Computed values

transition-state theory on r²SCAN+rVV10 gives the reaction O-H* + ZnEt2 → O-ZnEt* + C2H6 (ZnEt2 = diethylzinc) at a full inhibitor layer of butanethiol (bound by BuSH + OH* → C4H9S* + H2O; 3.3 per nm²) on a-HfO2 (6.7 OH/nm²) (1.19 nm² cell, gas at 10 Pa) (remark: not checked against measurements; one patch of a glass that a learned potential made; with estimated vibrations) an Arrhenius activation energy at 250 °C, relative to the adsorbed state of 0.39 eV, a log10 of the frequency factor for reaction of the adsorbed molecule in s⁻¹ at 250 °C of 13.2, a log10[k(250 °C)/s⁻¹] for the adsorbed precursor state reacting of 9.5, a decadic logarithm of the reverse reaction rate constant, k in s⁻¹, at 250 °C of -0.7 and a log10 of the reaction probability per surface collision at 250 °C of -2.5.